| Compound | System | Functional | Remark | Result |
|---|---|---|---|---|
| bare W(110) | reaction Hf(NEtMe)4 → C12H31HfN4* + H* (by C-H scission; Hf(NEtMe)4 = tetrakis(ethylmethylamido)hafnium) at a full inhibitor layer of butylphosphonic acid (bound by BuPO3H2 → PC4H10O3* + ½ H2; 5.4 per nm²), less one molecule per cell,, 1.48 nm² cell | rev-vdW-DF2//r²SCAN+rVV10 | not checked against measurements; the reference layer relaxed to a lower form | ΔE_rxn (separated reactants → adsorbed products) 2.08 eV |
| elementary step HCHO* + * → CH₂* + O* on Ru(101̄1) | - | optB88-vdW//rev-vdW-DF2 | not checked against measurements | reaction energy at infinite separation of the adsorbed species -0.86 eV |
| the reaction CH3CH2OH* + F* → CH3CH2O* + HF* on Ir(111) | - | rev-vdW-DF2 | not checked against measurements | reaction energy at infinite separation of the adsorbed species 0.18 eV |
| elementary step MoOF* + * → MoO* + F* on Mo(110) | - | optB88-vdW//rev-vdW-DF2 | this method puts whole depositions too far uphill | reaction energy at infinite separation of the adsorbed species 0.50 eV |
| mono-F-terminated Si(100)-(2×1) (one F bonded to each dimer atom) | etch step (*Si)SiF3 + *Si-F → *Si + *Si + SiF4(g) (SiF4 leaving, with a neighbour's F; once the site has reacted with 2 F2), 1.18 nm² surface cell | HSE06-D3(BJ)//r²SCAN+rVV10 | r2SCAN+rVV10 missed its lab check on desorption | ΔE_r for forming the separated products 0.80 eV; product desorption energy 0.39 eV |
| the reaction Al(CH3CH(CH2)CH3)2* + Ti(N(CH3)2)2Cl2* → Al(CH3CH(CH2)CH3)2Cl* + Ti(N(CH3)2)2Cl* on Al-terminated γ-TiAl(110) | - | rev-vdW-DF2 | this method puts whole depositions too far uphill | reaction energy at infinite separation of the adsorbed species 0.10 eV |
| OH-terminated amorphous SiO₂ (4.1 OH nm⁻²) | reaction [C2H3O2]* + Ru(tmm)(CO)3 → [C2H3O2]Ru(tmm)(CO)2* + CO (Ru(tmm)(CO)3 = tricarbonyl(trimethylenemethane)ruthenium) at a full inhibitor layer of acetic acid (bound by AcOH + OH* → C2H3O2* + H2O; 3.4 per nm²), 1.45 nm² supercell | rev-vdW-DF2//r²SCAN+rVV10 | not checked against measurements; one patch of a glass that a learned potential made; the slab has a lower form | ΔE_rxn (separated reactants → adsorbed products) 0.82 eV; reaction energy from the separated reactants to the separated products 0.96 eV |
| OH-terminated amorphous HfO₂ (6.7 OH nm⁻²) | reaction O-H* + MoCl5 → O-MoCl4* + HCl at a full inhibitor layer of acetic acid (bound by AcOH + OH* → C2H3O2* + H2O; 6.7 per nm²), less one molecule per cell,, 1.19 nm² supercell | HSE06-D3(BJ)//r²SCAN+rVV10 | not checked against measurements; a surface atom is drawn up, over an unknown barrier; one patch of a glass that a learned potential made; other bonds change too | ΔE_rxn (separated reactants → adsorbed products) -1.83 eV; reaction energy from the separated reactants to the separated products -1.38 eV |